With transition-state theory on PBEsol, we obtain for an Ir monomer at a close-packed step on Nb(110) (remark: the same calculation in r2SCAN+rVV10 missed its lab check on barriers; the adatom is metastable, as it's lower once it enters or rearranges the surface) a step-down hop rate per path at 25 °C of 7.2e-15 s⁻¹, a step-down hop rate per path at 100 °C of 1.3e-09 s⁻¹, a step-down hop rate per path at 250 °C of 0.0013 s⁻¹ and a step-down hop rate per path at 400 °C of 2.8 s⁻¹.
Calculations on a single In adatom at an A step (with a square microfacet) of Ru(0001) with transition-state theory on r²SCAN+rVV10 with PBEsol's prefactor (remark: this method missed its lab check on barriers; the slab's magnetism may be an artefact) yield a step-down hop rate per path at 25 °C of 1.7e+09 s⁻¹, a step-down hop rate per path at 100 °C of 5.9e+09 s⁻¹ and a step-down hop rate per path at 250 °C of 2.5e+10 s⁻¹.
Calculations on a Pd monomer at a close-packed step on Au(100) with transition-state theory on r²SCAN+rVV10 (remark: this method missed its lab check on barriers) yield a step-down hop rate per path at 25 °C of 4.6e-08 s⁻¹, a step-down hop rate per path at 100 °C of 0.00045 s⁻¹, a step-down hop rate per path at 250 °C of 16 s⁻¹ and a step-down hop rate per path at 400 °C of 5200 s⁻¹.
With transition-state theory on PBEsol with r²SCAN+rVV10's prefactor, we obtain for an adsorbed Cr monomer at a type-B step (triangular microfacet) on Cu(111) (remark: the same calculation in r2SCAN+rVV10 missed its lab check on barriers) a step-down hop rate per path at 25 °C of 260 s⁻¹, a step-down hop rate per path at 100 °C of 24000 s⁻¹, a step-down hop rate per path at 250 °C of 4.3e+06 s⁻¹ and a step-down hop rate per path at 400 °C of 7.7e+07 s⁻¹.